DFT results

Within rev-vdW-DF2//r²SCAN+rVV10, the reaction RuO4 → RuO3* + O* at a full inhibitor layer of pyridine (bound by pyridine → pyridine*; 2.5 per nm²) on clean Ru(0001) (in-plane cell area 1.57 nm²) (remark: not checked against measurements; other bonds change too) is found to have an energy of the adsorbed products relative to the separated reactants of -2.82 eV.
Within r²SCAN on r²SCAN+rVV10 geometries, the reaction Si-O + HF → Si-F + H-O of one molecule with one Si-O bond in low-density amorphous SiO2 (for one 1.62 Å Si–O bond chosen for its low-energy transition state, attacked Si coordinated by 4 O, leaving O by 2 Si, Si–O–Si angle 129°) (remark: the same calculation in r2SCAN+rVV10 missed its lab check on reaction energies; the glass is a bond-switching model; the attacked bond doesn't fully break) is found to have a reaction energy relative to the gas-phase molecule and the pristine glass (negative = exothermic) of 0.03 eV.
Within optB88-vdW//rev-vdW-DF2, scission of surface-bound CH3N(C)CHC into surface-bound CH3NC and CHC on the Al/Co termination of CoAl(110) (remark: not checked against measurements; the program warned about an electronic state) is found to have a ΔEr (each adsorbed species calculated separately) of 0.24 eV.
H2_ads → 2 H_ads on Mo(321) (SiCl precoverage = 5.4 nm⁻²) (slab cell with a surface area of 1.11 nm²) was studied in optB88-vdW//rev-vdW-DF2 (remark: not checked against measurements; an adsorbed state may be short-lived; it may split as it lands; the layer is metastable), where its ΔEr (each adsorbed species calculated separately) equals -0.78 eV.
The reaction [C5H7O2]* + MoCl5 → Cl* + [C5H7O2]MoCl4 at a full inhibitor layer of acetylacetone (enol) (bound by Hacac + NH2* → C5H7O2* + NH3; 3.4 per nm²) on a-Si3N4 surface bearing 4.3 NH2 groups and 4.3 NH groups per nm² (in-plane cell area 1.16 nm²) was studied in r²SCAN+rVV10 (remark: not checked against measurements; its edge-sharing tetrahedra may be unusually reactive; one patch of a glass that a learned potential made; the slab has a lower form), where its energy of the adsorbed products relative to the separated reactants equals -0.19 eV and its reaction energy including product desorption, relative to the separated reactants equals -0.74 eV.
Within RPBE//rev-vdW-DF2, the reaction Ir(CH2CHCH2)2* → Ir(CH2CHCH2)(CH2CCH2)* + H* on Si-terminated IrSi(011) (axes b < a < c) (remark: this method puts whole depositions too far uphill) is found to have a ΔEr (each adsorbed species calculated separately) of -0.27 eV.
dissociation of adsorbed cyclo[CH(SiH2)CHCHCHCH] into adsorbed Cp and adsorbed SiH2 on Ru/Si-terminated CsCl-type RuSi(110) was studied in r²SCAN+rVV10//rev-vdW-DF2 (remark: not checked against measurements), where its ΔEr (each adsorbed species calculated separately) equals 0.68 eV.
SiBrCl3* → SiCl3* + Br* on the Si-terminated Mo3Si(110) surface was studied in r²SCAN+rVV10//rev-vdW-DF2 (remark: not checked against measurements; an adsorbed state has a lower form, perhaps behind a barrier), where its ΔEr (each adsorbed species calculated separately) equals -1.21 eV.
The etch step H(g) → H (on the site's own Si), with the surface's Ge-Si parted (the first reaction of H• near the Si-Si dimer bond of (*Ge)2(*SiH)SiH; Ge in place of two of the site's Si neighbours) on Si(100)-(2×1), with one H on each dimer atom (1.18 nm² cell) was studied in rev-vdW-DF2//r²SCAN+rVV10 (remark: not checked against measurements), where its E(product) − E(separated reactants) equals -1.29 eV.
Within RPBE//rev-vdW-DF2, the reaction W(OH)F4* + H* → WF4* + H2O* on Si-terminated tetragonal WSi2(112) (remark: this method puts whole depositions too far uphill) is found to have a ΔEr (each adsorbed species calculated separately) of 1.01 eV.
The reaction O-H* + HfCp2Me2 → O-Hf(C5H5)2Me* + CH4 (HfCp2Me2 = bis(cyclopentadienyl)dimethylhafnium) at a full inhibitor layer of butanethiol (bound by BuSH + OH* → C4H9S* + H2O; 3.3 per nm²), less one molecule per cell, on amorphous HfO2 with 6.7 OH per nm² (1.19 nm² cell) was studied in rev-vdW-DF2//r²SCAN+rVV10 (remark: not checked against measurements; one patch of a glass that a learned potential made), where its energy of the adsorbed products relative to the separated reactants equals -2.44 eV and its reaction energy including product desorption, relative to the separated reactants equals -2.35 eV.
Ta(CH3O)3(NH)* → Ta(CH3O)2(NH)* + CH3O* on the N-terminated ε-TaN(10-11) surface was studied in optB88-vdW//rev-vdW-DF2 (remark: this method puts whole depositions too far uphill), where its ΔEr (each adsorbed species calculated separately) equals -0.93 eV.
The reaction Si-Si + H2 → Si-H + H-Si of one molecule with one Si-Si bond in amorphous Si40C44H60 (SiC:H, [H] = 42 at.%) (at one 2.49 Å bond picked for a low product, with the attacked Si bonded to 3 C and 1 Si, and the leaving Si to 1 H, 2 C and 1 Si at angles of 96°, 107° and 119° to the bond) was studied in r²SCAN+rVV10 (remark: this method missed its lab check on reaction energies; the glass is a bond-switching model), where its reaction energy relative to the gas-phase molecule and the pristine glass (negative = exothermic) equals -0.83 eV.
the formation of SiHN(C(CH3)(NCH(CH3)2))(CH(CH3)2)* and H* from SiH2N(C(CH3)(NCH(CH3)2))(CH(CH3)2)* on the NiSi(111) surface terminated by Ni and Si atoms was studied in optB88-vdW//rev-vdW-DF2 (remark: not checked against measurements; the surface itself rearranges), where its ΔEr (each adsorbed species calculated separately) equals -0.45 eV.
*CH3CCHC(CH3)O → *CH3CCHCCH3 + *O on the Co/Si-terminated CoSi(100) facet was studied in r²SCAN+rVV10//rev-vdW-DF2 (remark: not checked against measurements; the slab's lower magnetic state isn't used), where its ΔEr (each adsorbed species calculated separately) equals 0.00 eV.
Within optB88-vdW//rev-vdW-DF2, the reaction CH3C* → CH2C* + H* on Pt(111) (remark: not checked against measurements) is found to have a ΔEr (each adsorbed species calculated separately) of 0.46 eV.